Simulation summary

crystal & space group & functional & remark & highest optical phonon frequency at Γ [cm^-1] \\
\hline
CsCuSe & Cmcm & r²SCAN+D4 & without LO-TO splitting & 334 \\
Co$_{4}$Ge$_{3}$SiV$_{4}$ & P$\bar{4}$3m & GGA-PBEsol & without LO-TO splitting & 383 \\